DFT results

* Ta5Al (space group Cmmm): PET-OMat-S (machine-learned potential) (remark: without LO-TO splitting) highest optical phonon frequency at Γ 290 1/cm
* As<sub>2</sub>Ga<sub>5</sub>P<sub>2</sub>Sb (space group R3m), under biaxial strain of -0.5% in the (10-10) plane: DFT-r2SCAN (remark: without LO-TO splitting) highest optical phonon frequency at Γ 375 1/cm
* MgSnO3 (space group C2/m): DFT-r2SCAN (remark: without LO-TO splitting) highest optical phonon frequency at Γ 703 1/cm
* MoPt<sub>2</sub> (space group Immm), under biaxial strain of -0.8% in the (100) plane: DFT-PBEsol (remark: without LO-TO splitting) highest optical phonon frequency at Γ 192 1/cm
* Cu<sub>2</sub>Ge<sub>4</sub>TiW (space group P4mm): DFT-PBEsol (remark: without LO-TO splitting) highest optical phonon frequency at Γ 279 1/cm
* AgCl<sub>6</sub>CsFrGa (space group F-43m): DFT-PBEsol (remark: without LO-TO splitting) highest optical phonon frequency at Γ 271 1/cm
* Cu<sub>4</sub>PdSn (space group F-43m): DFT-PBEsol (remark: without LO-TO splitting) highest optical phonon frequency at Γ 341 1/cm
* Cu<sub>2</sub>IrZn (space group P4/mmm): DFT-HSE06 (remark: without LO-TO splitting) highest optical phonon frequency at Γ 234 1/cm